compound & space group & system & functional & remark & result \\
\hline
3C-SiC & F-43m & Co on Si's site, net spin 4 μB at charge -1 and 3 μB at charge -2 & DD-r2SCAN + one-dimensional multiphonon theory with HSE06 coupling & the spin is unsure; other routes probably dominate; such values missed their lab check badly, and real capture can be far faster & direct multiphonon capture cross-section at 300 K (electron capture at charge -1) 3.1e-23 cm² \\
wurtzite GaN & P63mc & Fe on Ga's site next to interstitial H, net spin 5 μB at charge +1 and 4 μB at charge 0, in a metastable form at charge +1 & DD-r2SCAN + one-dimensional multiphonon theory with HSE06 coupling & the carrier changes its orbital on the way; one vibration describes it poorly; from an extrapolated curve; other routes probably dominate; such values missed their lab check badly, and real capture can be far faster & direct multiphonon capture cross-section at 300 K (electron capture at charge +1) 7e-17 cm² \\
monoclinic InGaZnO₄ & P2/m, #10 & Zn-site vacancy complexed with a W-for-In substitution, ordered cation arrangement, at the In site with 6 O nearest neighbours, mean distance 2.19 Å, net magnetization 0 μB in charge state +1 and 1 μB in charge state 0 & DD-r2SCAN + one-dimensional multiphonon theory with HSE06 coupling & other routes probably dominate; such values missed their lab check badly, and real capture can be far faster & direct multiphonon capture cross-section at 300 K (electron capture at charge +1) 1.3e-14 cm² \\
alpha-quartz SiO₂ & - & Sn-for-Si substitution complexed with a F-for-O substitution, N↑ − N↓ equivalent to 0 μB at q = +1 and 1 μB at q = 0, higher-lying local minimum at q = +1 & r2SCAN + one-dimensional multiphonon theory with HSE06 coupling & it has rearranged away from the named sites; such values missed their lab check badly, and real capture can be far faster & direct multiphonon capture cross-section at 300 K (hole capture at charge 0) 2.4e-18 cm² \\
ZB InP & - & Ag-for-In substitution, M_tot = 1 μ_B at q = -1, M_tot = 0 μ_B at q = -2 & HSE06 + one-dimensional multiphonon theory & from an extrapolated curve; other routes probably dominate; such values missed their lab check badly, and real capture can be far faster & direct multiphonon capture cross-section at 300 K (hole capture at charge -2) 1.2e-19 cm²; direct multiphonon capture cross-section at 150 K (hole capture at charge -2) 2.2e-21 cm²; direct multiphonon capture cross-section at 450 K (hole capture at charge -2) 2.5e-18 cm²; direct multiphonon capture coefficient at 300 K (hole capture at charge -2) 1.8e-12 cm³/s; activation energy of the capture cross-section near 300 K (hole capture at charge -2) 0.18 eV \\
baddeleyite (ZrO₂) & - & Fe-for-Zr substitution, M_tot = 5 μ_B at q = +1, M_tot = 4 μ_B at q = 0 & r2SCAN + one-dimensional multiphonon theory with HSE06 coupling & the spin is unsure; the host also self-traps holes; from an extrapolated curve; such values missed their lab check badly, and real capture can be far faster & direct multiphonon capture cross-section at 300 K (hole capture at charge 0) 2.8e-17 cm² \\
anatase TiO₂ & I4₁/amd, #141 & Ti-site vacancy, N↑ − N↓ equivalent to 1 μB at q = -1 and 0 μB at q = -2, higher-lying local minimum at q = -2 & DD-r2SCAN + one-dimensional multiphonon theory with HSE06 coupling & one charge is never the lowest (negative U); such values missed their lab check badly, and real capture can be far faster & direct multiphonon capture cross-section at 300 K (electron capture at charge -1) 2.4e-16 cm² \\
cubic Y₂O₃ & Ia3̄, #206 & Mn-for-Y substitution, yttrium site having 6 oxygen neighbours, mean distance 2.28 Å, excess of spin-up over spin-down worth 4 μB at charge +2 and 3 μB at charge +1 & HISS + one-dimensional multiphonon theory with HSE06 coupling & the same atoms are lower as another defect; the carrier changes its orbital on the way; the host also self-traps holes; such values missed their lab check badly, and real capture can be far faster & direct multiphonon capture cross-section at 300 K (hole capture at charge +1) 4.6e-20 cm² \\
beta-Ga₂O₃ & C2/m, #12 & S-for-O substitution, oxygen site having 3 gallium neighbours, mean distance 1.91 Å, excess of spin-up over spin-down worth 0 μB at charge +2 and 1 μB at charge +1 & r2SCAN + one-dimensional multiphonon theory with HSE06 coupling & one charge is never the lowest (negative U); one vibration describes it poorly; from an extrapolated curve; other routes probably dominate; such values missed their lab check badly, and real capture can be far faster & direct multiphonon capture cross-section at 300 K (electron capture at charge +2) 1e-14 cm² \\
monoclinic HfO₂ & - & In-for-Hf substitution complexed with a F-for-O substitution, oxygen site having 3 hafnium neighbours, mean distance 2.08 Å, excess of spin-up over spin-down worth 1 μB at charge +1 and 0 μB at charge 0 & HISS + one-dimensional multiphonon theory with HSE06 coupling & the host also self-traps holes; from an extrapolated curve; near or past the s-wave limit, so it only shows fast capture; such values missed their lab check badly, and real capture can be far faster & direct multiphonon capture cross-section at 300 K (hole capture at charge 0) 1.6e-14 cm² \\
tetragonal SrTiO₃ & I4/mcm, #140 & Os-for-Ti substitution, M_tot = 2 μ_B at q = +2, M_tot = 3 μ_B at q = +1 & r2SCAN + one-dimensional multiphonon theory with HSE06 coupling & the carrier changes its orbital on the way; depends on the cell's size; may include a distortion of the host itself; other routes probably dominate; such values missed their lab check badly, and real capture can be far faster & direct multiphonon capture cross-section at 300 K (electron capture at charge +2) 4.2e-17 cm² \\
alpha-Al₂O₃ & - & O-site vacancy complexed with a C-for-O substitution, N↑ − N↓ equivalent to 1 μB at q = -1 and 0 μB at q = -2, higher-lying local minimum at q = -1 & DD-r2SCAN + one-dimensional multiphonon theory with HSE06 coupling & such values missed their lab check badly, and real capture can be far faster & direct multiphonon capture cross-section at 300 K (electron capture at charge -1) 1.4e-24 cm² \\
cubic BN & - & Cr-for-B substitution, M_tot = 2 μ_B at q = +1, M_tot = 3 μ_B at q = 0 & HSE06 + one-dimensional multiphonon theory & the carrier changes its orbital on the way; other routes probably dominate; such values missed their lab check badly, and real capture can be far faster & direct multiphonon capture cross-section at 300 K (hole capture at charge 0) 5e-24 cm²; direct multiphonon capture cross-section at 150 K (hole capture at charge 0) 3.7e-24 cm²; direct multiphonon capture cross-section at 450 K (hole capture at charge 0) 1.2e-23 cm²; direct multiphonon capture coefficient at 300 K (hole capture at charge 0) 5.8e-17 cm³/s; activation energy of the capture cross-section near 300 K (hole capture at charge 0) 0.04 eV \\
zinc-blende GaP & F4̄3m, #216 & interstitial P, N↑ − N↓ equivalent to 0 μB at q = +1 and 1 μB at q = 0, higher-lying local minimum at q = 0 & r2SCAN + one-dimensional multiphonon theory with HSE06 coupling & the carrier changes its orbital on the way; such values missed their lab check badly, and real capture can be far faster & direct multiphonon capture cross-section at 300 K (hole capture at charge 0) 6.6e-22 cm² \\
ordered Hf₀.₅Zr₀.₅O₂ & Pc, #7 & Au-for-Hf substitution, N↑ − N↓ equivalent to 1 μB at q = -4 and 0 μB at q = -5, higher-lying local minimum at q = -4 & HISS + one-dimensional multiphonon theory with HSE06 coupling & one charge is never the lowest (negative U); it has rearranged away from the named sites; an unsure charge correction; the repulsion is overstated; such values missed their lab check badly, and real capture can be far faster & direct multiphonon capture cross-section at 300 K (electron capture at charge -4) 9.7e-24 cm² \\
hexagonal La₂O₃ & - & C-for-La substitution, N↑ − N↓ equivalent to 1 μB at q = 0 and 0 μB at q = -1, higher-lying local minimum at q = 0 & HSE06 + one-dimensional multiphonon theory & it has rearranged away from the named sites; one charge is never the lowest (negative U); one vibration describes it poorly; the host also self-traps holes; other routes probably dominate; such values missed their lab check badly, and real capture can be far faster & direct multiphonon capture cross-section at 300 K (hole capture at charge -1) 1.2e-16 cm²; direct multiphonon capture cross-section at 150 K (hole capture at charge -1) 1.1e-16 cm²; direct multiphonon capture cross-section at 450 K (hole capture at charge -1) 1.7e-16 cm²; direct multiphonon capture coefficient at 300 K (hole capture at charge -1) 9.3e-10 cm³/s; activation energy of the capture cross-section near 300 K (hole capture at charge -1) 0.02 eV \\
B4 ZnO & - & Co-for-Zn substitution, M_tot = 4 μ_B at q = +1, M_tot = 3 μ_B at q = 0 & r2SCAN + one-dimensional multiphonon theory with HSE06 coupling & from an extrapolated curve; other routes probably dominate; such values missed their lab check badly, and real capture can be far faster & direct multiphonon capture cross-section at 300 K (hole capture at charge 0) 1.4e-17 cm² \\
2H-MoS₂ & - & F-for-S substitution, M_tot = 0 μ_B at q = +1, M_tot = 1 μ_B at q = 0 & HISS + one-dimensional multiphonon theory with HSE06 coupling & the carrier changes its orbital on the way; from an extrapolated curve; other routes probably dominate; such values missed their lab check badly, and real capture can be far faster & direct multiphonon capture cross-section at 300 K (electron capture at charge +1) 1.9e-17 cm² \\
wurtzite AlN & P6₃mc, #186 & N-site vacancy complexed with a Zn-for-Al substitution, M_tot = 0 μ_B at q = 0, M_tot = 1 μ_B at q = -1 & r2SCAN + one-dimensional multiphonon theory with HSE06 coupling & such values missed their lab check badly, and real capture can be far faster & direct multiphonon capture cross-section at 300 K (electron capture at charge 0) 1e-15 cm² \\
beta-Si3N4 & P63/m & O on N's site next to a vacancy of N, on the N site with 3 Si neighbours at a mean 1.73 Å and the N site with 3 Si neighbours at a mean 1.74 Å, net spin 0 μB at charge 0 and 1 μB at charge -1, in a metastable form at charge 0 & r2SCAN + one-dimensional multiphonon theory with HSE06 coupling & from an extrapolated curve; such values missed their lab check badly, and real capture can be far faster & direct multiphonon capture cross-section at 300 K (electron capture at charge 0) 1e-18 cm² \\
diamond cubic Si & - & N interstitial complexed with substitutional Bi, M_tot = 1 μ_B at q = +1, M_tot = 0 μ_B at q = 0 & r2SCAN + one-dimensional multiphonon theory with HSE06 coupling & such values missed their lab check badly, and real capture can be far faster & direct multiphonon capture cross-section at 300 K (hole capture at charge 0) 5.6e-15 cm² \\
rutile SnO2 & P42/mnm & Rh on Sn's site, net spin 1 μB at charge 0 and 0 μB at charge -1 & DD-r2SCAN + one-dimensional multiphonon theory with HSE06 coupling & other routes probably dominate; such values missed their lab check badly, and real capture can be far faster & direct multiphonon capture cross-section at 300 K (electron capture at charge 0) 6.3e-20 cm²; direct multiphonon capture cross-section at 300 K (hole capture at charge -1) 2.1e-22 cm² \\
HfSiO4 & I41/amd & Ni on Hf's site, net spin 2 μB at charge -2 and 1 μB at charge -3 & r2SCAN + one-dimensional multiphonon theory with HSE06 coupling & the carrier changes its orbital on the way; a real capture probably passes through an excited state; from an extrapolated curve; the repulsion is overstated; such values missed their lab check badly, and real capture can be far faster & direct multiphonon capture cross-section at 300 K (electron capture at charge -2) 2e-24 cm² \\
cubic In₂O₃ & - & As-for-O substitution, N↑ − N↓ equivalent to 0 μB at q = +5 and 1 μB at q = +4, higher-lying local minimum at q = +5 & HSE06 + one-dimensional multiphonon theory & it has rearranged away from the named sites; one charge is never the lowest (negative U); an unsure charge correction; one vibration describes it poorly; from an extrapolated curve; other routes probably dominate; such values missed their lab check badly, and real capture can be far faster & direct multiphonon capture cross-section at 300 K (electron capture at charge +5) 7.5e-20 cm²; direct multiphonon capture cross-section at 150 K (electron capture at charge +5) 1.8e-24 cm²; direct multiphonon capture cross-section at 450 K (electron capture at charge +5) 2.9e-18 cm²; direct multiphonon capture coefficient at 300 K (electron capture at charge +5) 1.9e-12 cm³/s; activation energy of the capture cross-section near 300 K (electron capture at charge +5) 0.29 eV \\